Computed values

We ran ωB97M-V/SMD//B3LYP-D4 with 12 explicit outer waters plus a DLPNO-CCSD(T) correction found without them on the aqueous equilibrium [WO2(C6H4O2)(OH)(H2O)]⁻ ⇌ [WO3(C6H4O2)(H2O)]²⁻ + H⁺ (ligand, in any protonation state: catecholate) (remark: the same calculation in ωB97M-V/SMD missed its lab check; the method's mean absolute error on like measurements is 1.9 log units) and found that its −log Ka at 25 °C is 6.6.
When [CrO₂(O₂)(H₂O)] = [CrO₂(O₂)(OH)]⁻ + H⁺ in aqueous solution (ligand, in any protonation state: peroxide) is calculated with ωB97M-V/SMD//B3LYP-D4 with 12 explicit outer waters (remark: this method missed its lab check; the method's mean absolute error on like measurements is 1.6 log units), the −log Ka at 25 °C is 2.0 and the standard reaction free energy ΔG° at 25 °C is 11.4 kJ/mol.
When the dissociation step [Co(OH)₂(H₂O)₄]⁺ = [Co(OH)₃(H₂O)₃] + H⁺ (aqueous) is calculated with ωB97M-V/SMD//B3LYP-D4 with 12 explicit outer waters (remark: this method missed its lab check; the method's mean absolute error on like measurements is 1.6 log units), the −log Ka at 25 °C is 5.6 and the standard reaction free energy ΔG° at 25 °C is 32.2 kJ/mol.
When the aqueous equilibrium [Ir(OH)4(H2O)2] ⇌ [Ir(OH)5(H2O)]⁻ + H⁺ is calculated with PBE0-D3(BJ)/SMD//B3LYP-D4 with no outer waters and a literature proton hydration energy (remark: the same calculation in ωB97M-V/SMD missed its lab check; the method's mean absolute error on like measurements is 4.1 log units), the −log Ka at 25 °C is 6.8.
When the aqueous equilibrium [Hf(C2H3O2)(OH)3(H2O)2] ⇌ [Hf(C2H3O2)(OH)4(H2O)]⁻ + H⁺ (ligand, in any protonation state: acetate) is calculated with ωB97M-V/C-PCM//B3LYP-D4 with no outer waters and a literature proton hydration energy (remark: the same calculation in ωB97M-V/SMD missed its lab check), the −log Ka at 25 °C is 5.6.
When the loss of H⁺ from HNO₂ to give NO₂⁻ in water (ligand, in any protonation state: nitrite) is calculated with PBE0-D3(BJ)/SMD//B3LYP-D4 with 12 explicit outer waters (remark: the method's mean absolute error on like measurements is 1.6 log units), the −log Ka at 25 °C is 1.1.
When the dissociation of protonated CH₅N in water (CH₆N⁺ ⇌ CH₅N + H⁺) (ligand, in any protonation state: methylamine) is calculated with ωB97M-V/C-PCM//B3LYP-D4 with no outer waters and a literature proton hydration energy (remark: the same calculation in ωB97M-V/SMD missed its lab check), the −log Ka at 25 °C is 6.7.
We ran r2SCAN-D4/SMD//B3LYP-D4 with 12 explicit outer waters on [Y(H₂O)₈]³⁺(aq) ⇌ [Y(OH)(H₂O)₇]²⁺(aq) + H⁺(aq) (remark: the same calculation in ωB97M-V/SMD missed its lab check; the method's mean absolute error on like measurements is 2.6 log units) and found that its −log Ka at 25 °C is 3.8.
When the aqueous equilibrium [BaF(H2O)7]⁺ + H2O ⇌ [BaF(OH)(H2O)7] + H⁺ is calculated with ωB97M-V/C-PCM//B3LYP-D4 with no outer waters and a literature proton hydration energy (remark: the same calculation in ωB97M-V/SMD missed its lab check), the −log Ka at 25 °C is 18.8.
We ran DLPNO-CCSD(T)/CBS//B3LYP-D4 plus ωB97M-V/SMD solvation with no outer waters and a literature proton hydration energy on the loss of H⁺ from H₂O₂ to give HO₂⁻ in water (ligand, in any protonation state: peroxide) (remark: the same calculation in ωB97M-V/SMD missed its lab check; the method's mean absolute error on like measurements is 3.2 log units) and found that its −log Ka at 25 °C is 19.6.
We ran ωB97M-V/SMD//B3LYP-D4 with no outer waters and a literature proton hydration energy on [Co(NH₃)₅(H₂O)]³⁺(aq) ⇌ [Co(NH₃)₅(OH)]²⁺(aq) + H⁺(aq) (remark: this method missed its lab check; the method's mean absolute error on like measurements is 4.1 log units) and found that its −log Ka at 25 °C is 1.4 and its standard reaction free energy ΔG° at 25 °C is 7.9 kJ/mol.
We ran r2SCAN-D4/SMD//B3LYP-D4 with no outer waters and a literature proton hydration energy on the aqueous equilibrium [TaCl(OH)4(H2O)] ⇌ [TaOCl(OH)3(H2O)]⁻ + H⁺ (remark: the same calculation in ωB97M-V/SMD missed its lab check; the method's mean absolute error on like measurements is 4.0 log units) and found that its −log Ka at 25 °C is 4.8.
We ran PBE0-D3(BJ)/SMD//B3LYP-D4 with 12 explicit outer waters on [SnCl(OH)₃(H₂O)₂] = [SnCl(OH)₄(H₂O)]⁻ + H⁺ in aqueous solution (remark: the same calculation in ωB97M-V/SMD missed its lab check; the method's mean absolute error on like measurements is 2.2 log units) and found that its −log Ka at 25 °C is 5.9.
We ran ωB97M-V/SMD//B3LYP-D4 with no outer waters and a literature proton hydration energy on the dissociation step [Ni(HO₂)(H₂O)₅]⁺ = [Ni(HO₂)(OH)(H₂O)₄] + H⁺ (aqueous) (ligand, in any protonation state: peroxide) (remark: this method missed its lab check; the method's mean absolute error on like measurements is 4.1 log units) and found that its −log Ka at 25 °C is 10.5 and its standard reaction free energy ΔG° at 25 °C is 59.7 kJ/mol.
We ran ωB97M-V/C-PCM//B3LYP-D4 with no outer waters and a literature proton hydration energy on the conversion of [InF₃(H₂O)₄] to [InF₃(OH)(H₂O)₂]⁻ in water by H⁺ dissociation coupled with H₂O elimination (remark: the same calculation in ωB97M-V/SMD missed its lab check) and found that its −log Ka at 25 °C is 3.1.
We ran ωB97M-V/SMD//B3LYP-D4 with no outer waters and a literature proton hydration energy on H⁺ release from [Ba(H₂O)₉]²⁺ yielding [Ba(OH)(H₂O)₇]⁺ + H₂O in water (remark: this method missed its lab check; the method's mean absolute error on like measurements is 4.1 log units) and found that its −log Ka at 25 °C is 14.5 and its standard reaction free energy ΔG° at 25 °C is 82.7 kJ/mol.